Computed values

Task: estimate the GFN1-xTB (tight binding) result for C4 Hf1 Si3 [P-4m2, tetragonal].
Answer: average electron effective mass 0.78 m_0

Task: estimate the DFT-r2SCAN result for ordered In0.2Ga0.8Sb [I-4m2, tetragonal] (remark: doubtful: the gap is so narrow that the bands may be inverted).
Answer: average electron effective mass 0.02 m_0

Task: estimate the SCAN result for ordered In0.2Al0.8P0.8As0.2 [R3m, rhombohedral].
Answer: average electron effective mass 0.34 m_0

Task: estimate the DFT-PBEsol result for Bi1 La1 O6 Sr2 [R-3, rhombohedral].
Answer: average electron effective mass 0.69 m_0

Q: What does TASK give for Hf2 P2 Se1 [P-3m1, trigonal] (remark: doubtful)?
A: The average electron effective mass is 0.38 m_0.

Task: estimate the TASK result for Be1 N2 O1 Sr3 [P4/mmm, tetragonal].
Answer: average electron effective mass 0.61 m_0

Task: estimate the r2SCAN+D3(BJ)-ATM result for Cl6 Li2 Ti1 [R-3, rhombohedral] (remark: doubtful).
Answer: average electron effective mass 3.58 m_0

Task: estimate the DFT-r2SCAN result for C1 N2 O1 Sr2 [R-3m, rhombohedral].
Answer: average electron effective mass 0.77 m_0

Q: What does DFT-HSE06 give for Al1 O6 Sc3 [R3, rhombohedral]?
A: The average electron effective mass is 2.21 m_0.

Task: estimate the MGGAC result for Ag3GaP2O8 [C2/m].
Answer: average electron effective mass 0.52 m_0

Q: What does AM05+U give for PbTi2O5 [Pmmn] (remark: doubtful)?
A: The average electron effective mass is 1.48 m_0.

Q: What does HLE17 give for B1 Ba2 H1 N2 [R-3m, rhombohedral]?
A: The average electron effective mass is 1.22 m_0.